Formula  Space group  System  Theory  Remark  Result
tetragonal SnPtRhTi  #119  -  DFT (r2SCAN)  -  spin wave stiffness 647 meV Å²; exchange stiffness 3.6 pJ/m
cubic IrCr3  #223  -  r²SCAN+SOC  -  magnetic anisotropy constant -2.25 MJ/m³; magnetic anisotropy energy -0.25 meV per magnetic atom
β-Si3N4  P63/m  Gd on Si's site  hybrid DFT (HSE06)  -  zero phonon line (electron capture at charge 0) 4.87 eV; relaxation energy (electron capture at charge 0) 1.80 eV; emission peak if radiative (electron capture at charge 0) 3.07 eV; emission width at 300 K (electron capture at charge 0) 0.89 eV
triclinic V3BiSr2O11  #2  Si_{V} center, 2i site at (0.37, 0.58, 0.24), under the growth conditions most favorable for the defect  r²SCAN with HSE06 band edges  further charges may be stable  formation energy with Fermi level in mid gap 0.65 eV
orthorhombic GaPtPr  #62  -  DFT (r2SCAN)  -  field gradient Vzz (Pt) 27.1 ×10²¹ V/m²; field gradient's asymmetry (Pt) 0.18
monoclinic CrScNa2S4  #10  -  r²SCAN+SOC  -  orbital moments (spins along b, Cr) -0.017 μB; orbital moments (spins along [0.31 0 1], Cr) -0.018 μB
monoclinic BiPt2Sr2  #15  -  r²SCAN+rVV10  -  field gradient Vzz (Pt) 30.7 ×10²¹ V/m²; field gradient's asymmetry (Pt) 0.57
LaCuON  P4/nmm  -  r²SCAN+SOC  -  magnetic anisotropy constant 0.99 MJ/m³; magnetic anisotropy energy 0.36 meV per magnetic atom; magnetic anisotropy field 12 T; magnetic hardness parameter 5.51; bound on the energy product 8 kJ/m³
tetragonal YCa2Ba  #123  -  DFT (r2SCAN)  -  states at Fermi level 0.77 per eV per atom; unenhanced Sommerfeld coefficient 7.28 mJ/(mol K²)
orthorhombic AlPtNi14  #38  -  r²SCAN+SOC  -  magnetic anisotropy constant 0.30 MJ/m³; magnetic anisotropy energy 0.024 meV per magnetic atom; magnetic anisotropy field 1.2 T; magnetic hardness parameter 0.96; bound on the energy product 81 kJ/m³
InNbO4  P2/c  Cl on O's site, site 4g at 0.24 0.12 0.6, in the growth that favours it most  r²SCAN with HSE06 band edges  -  formation energy with Fermi level in mid gap 0.77 eV
orthorhombic ilvaite (CaFe3Si2O9H)  -  -  r²SCAN+U shifted to the HSE06 gap  -  direct absorption at 589 nm 18 per μm
tetragonal AuFe2Hf3  #123  -  DFT (r2SCAN)  -  magnon bandwidth 398 meV; fastest magnon speed 36 km/s
Ba8Rh2Pd  C2/m  -  DFT (r2SCAN)  -  net moment 0.00 μB per atom
orthorhombic Co5LaP2  #71  -  r²SCAN+SOC  -  magnetic anisotropy constant 0.0065 MJ/m³; magnetic anisotropy energy 0.0011 meV per magnetic atom
rhombohedral Cr2C3N6  #167  evaluated at temperature T = 600 K  DFT (r2SCAN)  -  lattice thermal conductivity (a) 11 W/(m K); lattice thermal conductivity (b) 11 W/(m K); lattice thermal conductivity (c) 13 W/(m K)